formula  functional  remark  result
In0.1875Ga0.8125As0.6875P0.3125/GaAs0.8125P0.1875 on GaAs(001)  HSE06+SOC  -  electron barrier from the first layer into the second 0.114 eV; hole barrier from the first layer into the second -0.0411 eV; theoretical first layer's gap 1.39 eV; theoretical second layer's gap 1.46 eV
cubic CaSe(100)/cubic Ge(100) heterojunction  r2SCAN+rVV10 with HSE06 band edges  -  valence offset (film less substrate) -1.80 eV; conduction offset (film less substrate) 0.377 eV
film of Ca(111) on Al-ended Ti₃AlC₂(0001)  r2SCAN+rVV10  -  work of separation 1.64 J/m²; work of adhesion (at most twice the metal's surface energy) 1.12 J/m²; contact angle 0 degrees; spacing 2.50 Å
cubic ZrC(100)/sillenite-type Bi₁₂GeO₂₀(100)  r2SCAN+rVV10  this method failed a lab check: work of separation  work of separation 1.09 J/m²
cubic TaC(100)/cubic CuBr(110)  r2SCAN+rVV10  this method failed a lab check: work of separation  work of separation 0.917 J/m²
IrSi/AlGaSb₂(110)  r2SCAN with HSE06 band edges  this method failed a lab check: a barrier's change between two contacts on one III–V crystal; this method failed a lab check: a barrier's change between two nitrides or other such compounds on Si or Ge  electron barrier 0.481 eV; hole barrier 0.366 eV
trigonal CaMg₂N₂(0001)/rhombohedral CaSnF₆(112̄0), fit 2  r2SCAN+rVV10  -  work of separation 1.10 J/m²; shortest distance across 1.96 Å; interface dipole -1.02 eV
film of V(110) on V₂C(111)  r2SCAN+rVV10  -  work of separation 5.02 J/m²; work of adhesion (at most twice the metal's surface energy) 5.02 J/m²; contact angle 44.1 degrees; spacing 1.27 Å
face-centered cubic Al(110)/cubic K₂PdCl₆(110)  r2SCAN+rVV10  this method failed a lab check: work of separation  work of separation 1.33 J/m²
cubic GeTe(110)/tetragonal CuInSe₂(110) heterojunction  r2SCAN+rVV10 with HSE06 band edges  -  valence offset (film less substrate) 0.795 eV; conduction offset (film less substrate) 0.335 eV
tetragonal GeO₂(110)/orthorhombic Rh₂S₃(100)  r2SCAN+rVV10  -  work of separation 0.899 J/m²; shortest distance across 1.65 Å; interface dipole 0.799 eV
film of Tl(0001) on CaF₂(110)  r2SCAN+rVV10  -  spacing 2.95 Å